Compound; Symmetry; Case; Method; Remark; Result
β-phase Si3N4(0001) with surface group densities of 6.0 nm⁻² (NH2) and 6.0 nm⁻² (NH); -; "reaction N-WCl4* + N2H4 → N-WCl3(NHNH2)* + HCl (co-reactant's ligand exchange; following N-H* + WCl5 → N-WCl4* + HCl; the grafted W is bonded to one N of the surface; one surface proton has also moved), surface supercell of 1.50 nm²"; transition-state theory on HSE06-D3(BJ)//r²SCAN+rVV10; "r2SCAN+rVV10 missed its lab check on barriers; a lower path may exist; the products lie above the transition state"; common logarithm of the rate constant in s⁻¹ for the adsorbed reactant to cross the barrier at 400 °C 5.5
Bi atom inserted into amorphous TiSi; -; relaxation started from the biggest holes in the network, averaged over sites; r²SCAN; a learned potential made the glass; "net Bader charge on Bi in the relaxed resting position -0.67 e; volume assigned to bismuth at rest by Bader partitioning of the charge density 26.2 Å^3; magnetic moment of Bi at rest 0 μ_B; minimum interatomic distance to Bi at its resting site 2.72 Å"
reaction Hf(cyclo[CCHCHCHCH])Cp(NH)* → HfCp(NH)* + cyclo[CCHCHCHCH]* on Hf/N-terminated HfN(100); -; -; harmonic transition-state theory on RPBE//rev-vdW-DF2; -; "log₁₀ of the forward rate constant kf (s⁻¹) at 200 °C 1.9; log₁₀ of the forward rate constant kf (s⁻¹) at 300 °C 3.7; log₁₀ of the forward rate constant kf (s⁻¹) at 400 °C 5.0; base-10 logarithm of the per-site reverse rate constant in s⁻¹ at 300 °C and unit coverages 11.0"
reaction TiI4* + H* → TiI3* + HI* on Al-terminated γ-TiAl(110) precovered with 8.8 H per nm²; -; A = 1.37 nm²; harmonic transition-state theory on RPBE//rev-vdW-DF2; "the barrier may be too high, as the path starts above the reactants' lowest state; the layer rearranges into a higher form than its reference, and a lower one may exist; the path's real top is probably higher; only an estimate, as no saddle converged; may be too fast, as any rise to the separated fragments isn't counted"; "log10 of the forward rate constant in site⁻¹ s⁻¹ at 200 °C and unit coverages -13.1; log10 of the forward rate constant in site⁻¹ s⁻¹ at 300 °C and unit coverages -8.4; log10 of the forward rate constant in site⁻¹ s⁻¹ at 400 °C and unit coverages -5.1"
As dangling bond (backed by two Ga) with O in place of the As near the interface of Al2O3 on As-terminated GaAs(001); -; 0.7 Å into the GaAs from its upper (001) interface with Al2O3, arsenic-terminated (interface 1); TASK; "one site in one model; one charge is only metastable; the defect moves or rebonds away from this site; the carrier is trapped on other atoms nearby; its depth differs with its charge; the same calculation in HSE06 missed its lab check"; defect transition level (+2/+1) above EV of GaAs -1.81 eV
MoCl4 adsorbed on the Mo(321) surface precovered with 5.4 × 10^14 Al atoms/cm²; -; A = 1.11 nm²; r²SCAN+rVV10//rev-vdW-DF2; "the same calculation in rev-vdW-DF2 missed its lab check on clean surfaces; it may split as it lands"; adsorption energy (negative values indicate binding) -4.56 eV
non-crystalline Ga-Zn oxide of metal composition Ga:Zn = 1:2; -; "O atom (bonded to 1 Ga and 3 Zn; 2.95 Å from the defect) at interstitial H (charge +1; as a hydroxyl; nearest metals Ga at 2.4 Å, Zn at 2.5 Å, Zn at 2.5 Å, Zn at 2.7 Å and Zn at 2.7 Å)"; r²SCAN; "such values missed their lab check; a learned potential made the glass; includes a lasting rearrangement of the glass"; "¹⁷O quadrupole coupling C_Q (eQV_zz/h) 2.68 MHz; asymmetry parameter of the nuclear quadrupole interaction 0.63"
non-crystalline Ga-Zn oxide of metal composition Ga:Zn = 1:5; -; "O atom (neighbours Ga at 1.84 Å (which has 4 O), Zn at 1.87 Å (3 O), Zn at 1.94 Å (4 O); 2.41 Å from the defect) at an O vacancy (charge +2; the missing O was bonded to 1 Ga and 3 Zn; nearest metals Zn at 2.1 Å, Zn at 2.2 Å, Zn at 2.3 Å, Ga at 2.4 Å and Zn at 3.5 Å), broadened by 1 eV, energy scale aligned to the experimental peak of ZnO"; LAK with a full core hole on r²SCAN geometries; "not checked against measurements; a learned potential made the glass; includes a lasting rearrangement of the glass"; "absolute height of the 1st of 3 peaks in the oxygen K-edge absorption spectrum 0.73 Mb; O K-edge XAS peak cross-section (peak 2 of 3) 1.05 Mb; photoabsorption cross-section σ at the 3rd of 3 O K-edge peaks 0.39 Mb"
hafnium silicate (HfSiO4); I41/amd; F–Si complex (FO–SiHf), charge 0, spin 1/2, about C1 symmetry, nucleus: O with 2 Si at 1.66 to 1.74 Å and 1 Hf at 2.35 Å, 1.74 Å from the atom with the most spin; r²SCAN on HSE06 geometries; -; "electric quadrupole interaction constant eQV_zz/h of O-17 -4.82 MHz; N↑ − N↓ in the atom's Voronoi cell 0.051 electrons"
Si42C10O64 model of amorphous silicon oxycarbide containing 9 at.% carbon and no hydrogen; -; reaction Si-C + HBr → Si-Br + H-C of one molecule with one Si-C bond, reaction at Si having 3 Si–O and 1 Si–C bonds, cleaving a representative 1.85 Å bond to C that is 4-fold coordinated by Si at 106°, 114° and 122° to the cleaved bond; r²SCAN+rVV10; "not checked against measurements; the glass is a bond-switching model"; ΔE(free molecule + empty glass → pre-reaction complex) -0.44 eV
a-Ga2O3; -; "O atom (bonded to 3 Ga; 3.88 Å from the defect) at an O vacancy holding two H (charge +2; as one H on metal and a hydroxyl; the missing O was bonded to 3 Ga; nearest metals Ga at 1.7 Å, Ga at 2.1 Å, Ga at 2.9 Å, Ga at 3.3 Å and Ga at 3.4 Å)"; r²SCAN; "such values missed their lab check; a learned potential made the glass"; "¹⁷O quadrupole coupling C_Q (eQV_zz/h) 5.45 MHz; asymmetry parameter of the nuclear quadrupole interaction 0.54"
hafnium oxide (HfO2); Pca21; Sr on the Hf site (SrHf), net magnetization 1 μB (q = +1), 0 μB (q = 0); r²SCAN; "the same atoms are lower as another defect; such values missed their lab check"; "accepting-mode phonon energy ħΩ for charge state +1, along the +1/0 configuration coordinate 24 meV; lattice relaxation energy in charge state 0, starting from the relaxed structure of charge state +1 1.20 eV; mean number of phonons emitted (Huang–Rhys factor) on relaxing in charge state 0 from the charge +1 geometry 35; accepting-mode phonon energy ħΩ for charge state 0, along the +1/0 configuration coordinate 29 meV; FWHM at 0 K of the luminescence from electron capture by a centre of charge +1 0.57 eV"
polar orthorhombic (Pca21) ZrO2 with Zn on 3.12% of the cation sites and compensating vacancies on 1.56% of the O sites; -; clamped to the polar phase's (111) plane at +2% biaxial strain, in its own lowest orientation, one quasi-random Zr31ZnO63 cell; LDA; not checked against measurements; "shortest lattice parameter of the pseudocubic cell 5.055 Å; second-longest pseudocubic lattice parameter 5.069 Å; longest pseudocubic lattice constant 5.253 Å"
Zn/W co-substituted Pca2₁ ZrO2 (Zn on 6.25% of cation sites, W on 6.25% of cation sites); -; fully relaxed, one Zr28Zn2W2O64 SQS, uniform shift-across (SA) switching path through Pbcm, O passing through the cation planes; HSE06 on r²SCAN+rVV10 geometries; not checked against measurements; energy barrier to polarisation reversal, ΔEb 145.2 meV per formula unit
AlN(10-10) fully covered with Al-NH2 and N-H groups (one NH2 per top Al, one H per top N); -; "N atom (in C6H18N3Sn; bonded to 2 C and Sn; one of 2 alike) of the adsorbed product of the step N-H* + Sn(NMe2)4 → N-Sn(NMe2)3* + HNMe2, at a coverage of 1.08/nm²"; r²SCAN ΔSCF on r²SCAN+rVV10 geometries; "not checked against measurements; the product may have lower forms"; "N 1s BE shift vs. N bonded to 2 C and Sn in Sn(NMe2)4(g) -2.05 eV; ΔBE_initial(N 1s) vs. N bonded to 2 C and Sn in Sn(NMe2)4(g) -1.20 eV; core-hole screening contribution to the nitrogen 1s shift relative to N bonded to 2 C and Sn in gaseous Sn(NMe2)4 -0.85 eV"
4H-silicon carbide; -; Al on the C site (AlC), at the k site of C, total magnetic moment 2 μ_B for q = +3 and 1 μ_B for q = +2; HISS; "the spin is unsure; the same atoms are lower as another defect; such values missed their lab check"; "vertical emission energy for radiative capture of an electron by the defect in charge state +3 2.25 eV; E_abs for electron photoemission to the conduction band from q = +2 (vertical) 3.27 eV; Eem for hole capture at q = +2 (vertical, if radiative) 0.41 eV; vertical photoionisation energy for hole release from charge state +3 1.43 eV"
aqueous-phase reaction of H2O with SiF3-SiH(SiH3)2 (Si cluster model) that breaks the Si-Si bond; -; extra explicit H2O: 3, medium: pure water, mechanism: associative; r²SCAN-D4/SMD//B3LYP-D4; this method missed its lab check; "relative Gibbs energy of intermediate 3 (adduct, 25 °C, separated reactants = 0) 1.5 kJ mol⁻¹; Gibbs energy of the fourth transition state relative to the separated reactants (Si-Si breaks and 2 H transfers, 25 °C) 69.0 kJ/mol; Gibbs free energy of the product complex relative to the separated reactants at 25 °C -84.3 kJ mol⁻¹"
Si4O5N2/Si(001) interface; -; Si dangling bond (backed by three Si, a model of the Pb1 centre) with Al in place of the Si near the interface, located in Si, interface 2 at a distance of 1.1 Å; TASK; "one site in one model; the same calculation in HSE06 missed its lab check"; defect level (+2/0) above EV of silicon 0.06 eV
2×1 reconstruction of Si(100) with one H at each end of every dimer; -; ordered monolayer of the alkene C9H10 (Si-H* + R-CH=CH2 → Si-CH2CH2R*, R = benzyl), 3.38 molecules/nm², 2 per cell; BEEF-vdW on rev-vdW-DF2 geometries; not checked against measurements; energy of reaction per attached molecule starting from the unfunctionalised substrate and the gas (negative if downhill) -1.60 eV
IGZO (InGaZnO4); -; PKA on the O sublattice, layered Ga/Zn-ordered structure (b < a < c), PKA bonded to 3 In and 1 Zn, 182-atom supercell at 0 K, recoil about 3° off [100], 60° from aiming at a bonded neighbour, passing 0.9 Å from the In atom 3.9 Å ahead; r²SCAN molecular dynamics; "this method missed its lab check in oxides; may depend on the k-points and the cell's size; from the kinematics of one head-on collision with a free atom"; "threshold H ion energy for any lasting displacement damage 61.4 eV; threshold He ion energy for any lasting displacement damage 21.4 eV; threshold B ion energy for any lasting displacement damage 14.2 eV; threshold F ion energy for any lasting displacement damage 13.8 eV; threshold Ar ion energy for any lasting displacement damage 16.8 eV; threshold As ion energy for any lasting displacement damage 23.6 eV"
a bilayer of α-In2Se3-type In2Te3 (fourfold side down) on α-In2Se3-type In2Te3 (fourfold side up) in AcBbA CbBaC stacking; -; sites lettered from the bottom, anions in capitals; HSE06-D3(BJ) on r²SCAN+rVV10 geometries; "not checked against measurements; sensitive to the layer spacing, which this method didn't relax"; energy relative to AcBbA BaAcB stacking -20.79 meV per unit cell
SiCl4 adsorbed on Si-terminated tetragonal MoSi2(112) precovered with 4.0 N(CH3)2 per nm²; -; 1.24 nm² cell; rev-vdW-DF2; -; "total net Bader charge summed over the adsorbate atoms -0.01 e; adsorption-induced work function shift Δφ 0.03 eV; highest harmonic vibrational frequency of the adsorbate 591 1/cm"
rutile TiO2; P42/mnm; Ru on Ti's site, net spin 2 μB at charge +2 and 3 μB at charge +1; HSE06; "depends on the cell's size; such values missed their lab check"; FWHM at 0 K of the luminescence from electron capture by a centre of charge +2 0.52 eV
amorphous SiO2 slab with an areal density of 4.1 OH per nm²; -; "etch step (*O)SiF3 + HF(g) + H2O(g) → *OH + H2O(g) + SiF4(g) (HF breaking the last Si-O back bond, with H2O as the proton's relay; once the site has reacted with 2 HF), bonded neighbors of one Si in the initial state: F (1.57 Å), F (1.57 Å), F (1.57 Å), O (1.59 Å), lateral cell area 1.45 nm²"; HSE06-D3(BJ)//r²SCAN+rVV10; "r2SCAN+rVV10 missed its lab check on barriers; one patch of a glass that a learned potential made; one site of one small amorphous model; the surface is metastable, as it has a lower form"; reverse barrier height referenced to the adsorbed products 0.19 eV